First-principles data

Q: What does AM05 give for cubic FePd (Pm-3m) (remark: not the ground state)?
A: The density of states within about 0.2 eV of the Fermi level is 1.540 states/eV per atom, the mean Fermi velocity is 2.673 10⁵ m/s, the spin polarisation near the Fermi level is -84.57 % and the largest spin moment on one atom is 3.062 μB.
Measurements on FePd (CuAu (L1_0) type, ordered, P4/mmm) find an ordered moment of 2.9 μB (for Fe, extrapolated to 0 K, neutron diffraction and magnetization).

Q: What does SCAN give for rhombohedral TaBiS<sub>2</sub> (R-3m)?
A: The density of states within about 0.2 eV of the Fermi level is 0.575 states/eV per atom and the mean Fermi velocity is 4.649 10⁵ m/s.

Task: estimate the PBE result for Ba4TlCdSn2 (R-3m).
Answer: density of states within about 0.2 eV of the Fermi level 0.733 states/eV per atom

Task: estimate the PBEsol result for rhombohedral V<sub>2</sub>Al<sub>3</sub>As<sub>3</sub> (R32).
Answer: density of states within about 0.2 eV of the Fermi level 0.548 states/eV per atom, spin polarisation near the Fermi level -39.54 % and largest spin moment on one atom 1.061 μB

Task: estimate the PBEsol result for trigonal In<sub>3</sub>NPAs (P3m1).
Answer: density of states within about 0.2 eV of the Fermi level 0.124 states/eV per atom

Q: What does WC give for a sheet of NiCoO<sub>4</sub> (uniaxial strain of +1% parallel to the shortest primitive vector)?
A: The density of states within about 0.2 eV of the Fermi level is 0.449 states/eV per atom, the spin polarisation near the Fermi level is -90.68 %, the largest spin moment on one atom is 0.758 μB, the energy relative to the unstrained cell is 0.953 meV/atom and the uniaxial stress, positive in tension is 1.358 N/m.

Q: What does PBE give for HfTa2TiSi4 (Pmmm) (at 20 GPa)?
A: The density of states within about 0.2 eV of the Fermi level is 0.452 states/eV per atom.

Q: What does PBE give for ZrHf2C2Si (P3m1) (-3.6% biaxial strain in the (0001) plane, other dimensions held)?
A: The density of states within about 0.2 eV of the Fermi level is 0.238 states/eV per atom.

Q: What does PBEsol give for monoclinic PdPtTe<sub>4</sub> (P2/m) (+2% biaxial strain parallel to (001), zero out-of-plane strain)?
A: The density of states within about 0.2 eV of the Fermi level is 0.445 states/eV per atom, the energy relative to the unstrained cell is 8.739 meV/atom and the mean in-plane stress, positive in tension is 2.745 GPa.

Q: What does PBE give for NbMoN2 (P3m1) (at 2 GPa)?
A: The density of states within about 0.2 eV of the Fermi level is 0.613 states/eV per atom.

Q: What does PBE give for cubic YLu (Pm-3m)?
A: The density of states within about 0.2 eV of the Fermi level is 2.136 states/eV per atom, the mean Fermi velocity is 2.612 10⁵ m/s and the energy relative to the P-6m2 structure is 111.2 meV/atom.

Task: estimate the LDA result for cubic LaTiO3 (Pm-3m).
Answer: density of states within about 0.2 eV of the Fermi level 0.402 states/eV per atom

Q: What does PBE give for B2 AlNi?
A: The density of states within about 0.2 eV of the Fermi level is 0.426 states/eV per atom and the mean Fermi velocity is 6.890 10⁵ m/s.

Q: What does GFN1-xTB (tight binding) give for Si5C4Ge (P3m1) (at 16 GPa)?
A: The density of states within about 0.2 eV of the Fermi level is 0.107 states/eV per atom.

Task: estimate the PBEsol result for tetragonal WGe<sub>2</sub> (I4/mmm).
Answer: density of states within about 0.2 eV of the Fermi level 0.284 states/eV per atom and mean Fermi velocity 4.648 10⁵ m/s

Q: What does PBEsol give for NbReGe2Si2 (Cm) (+0.5% biaxial strain in the (001) plane)?
A: The density of states within about 0.2 eV of the Fermi level is 0.250 states/eV per atom, the energy relative to the unstrained cell is 0.842 meV/atom and the mean in-plane stress, positive in tension is 2.045 GPa.

Task: estimate the PBEsol result for Au2Ag3Zn3 (P4mm) (on the lattice of Au2Ag3Cu3) (remark: doubtful).
Answer: density of states within about 0.2 eV of the Fermi level 0.255 states/eV per atom

Task: estimate the r2SCAN result for tetragonal SmCo₂Ge₂ (I4/mmm) (remark: doubtful: the cells may be in different spin or electronic states, so their differences needn't come from the stated change).
Answer: density of states within about 0.2 eV of the Fermi level 1.248 states/eV per atom, spin polarisation near the Fermi level 57.69 % and largest spin moment on one atom 5.227 μB

Q: What does PW91 give for 4H-Au (uniaxial strain ∥ [0001]: +0.75%) (remark: doubtful: the k-mesh, or the interpolation on it, may be too coarse)?
A: The density of states within about 0.2 eV of the Fermi level is 0.293 states/eV per atom.

Q: What does PBE+D4 give for trigonal AlIn<sub>2</sub>N<sub>2</sub>As (P3m1)?
A: The density of states within about 0.2 eV of the Fermi level is 0.225 states/eV per atom.

Task: estimate the r2SCAN result for cubic PtMoSi (F-43m).
Answer: density of states within about 0.2 eV of the Fermi level 1.251 states/eV per atom and mean Fermi velocity 2.466 10⁵ m/s

Task: estimate the PBE result for orthorhombic WNbO<sub>5</sub> (Amm2) (fixed RuWO<sub>5</sub> cell).
Answer: density of states within about 0.2 eV of the Fermi level 0.359 states/eV per atom

Q: What does r2SCAN give for Co3Ni3Cd2N2 (Pmmm) (+1.5% uniaxial strain along [100])?
A: The density of states within about 0.2 eV of the Fermi level is 0.469 states/eV per atom, the spin polarisation near the Fermi level is -53.54 % and the largest spin moment on one atom is 1.375 μB.

Task: estimate the PBE result for monoclinic B<sub>4</sub>N<sub>3</sub>As (Cm) (fixed B<sub>4</sub>N<sub>3</sub>P cell).
Answer: density of states within about 0.2 eV of the Fermi level 0.025 states/eV per atom

Q: What does PBEsol give for tetragonal Sn<sub>4</sub>Ag<sub>4</sub>LaGd (P4mm) (-1% isotropic strain within the (110) plane) (remark: doubtful)?
A: The density of states within about 0.2 eV of the Fermi level is 0.553 states/eV per atom and the spin polarisation near the Fermi level is -29.94 %.

Q: What does PBE+SOC give for Nb4VC5 (R-3m)?
A: The density of states within about 0.2 eV of the Fermi level is 0.425 states/eV per atom.

Task: estimate the LDA result for hexagonal ZrN (P6<sub>3</sub>/mmc).
Answer: density of states within about 0.2 eV of the Fermi level 0.259 states/eV per atom

Task: estimate the r2SCAN result for cubic Pt<sub>2</sub>TiZn (Fm-3m) (fixed LiTiPt<sub>2</sub> cell).
Answer: density of states within about 0.2 eV of the Fermi level 0.600 states/eV per atom and mean Fermi velocity 5.042 10⁵ m/s

Task: estimate the PBEsol result for monoclinic Ni<sub>2</sub>Co<sub>2</sub>GeSi<sub>3</sub> (Pm) (+2.4% biaxial strain parallel to (001), zero out-of-plane strain).
Answer: density of states within about 0.2 eV of the Fermi level 0.406 states/eV per atom

Q: What does revPBE give for a sheet of NbOSe?
A: The density of states within about 0.2 eV of the Fermi level is 1.216 states/eV per atom.

Task: estimate the GFN1-xTB (tight binding) result for rhombohedral SnGe<sub>7</sub>Si<sub>2</sub> (R3m) (+2.25% isotropic strain within the (0001) plane).
Answer: density of states within about 0.2 eV of the Fermi level 0.058 states/eV per atom, energy relative to the unstrained cell 9.205 meV/atom and mean in-plane stress, positive in tension 2.562 GPa

Q: What does PW91 give for a sheet of MoNbS<sub>3</sub>Se (-0.5% in-plane biaxial strain)?
A: The density of states within about 0.2 eV of the Fermi level is 0.599 states/eV per atom.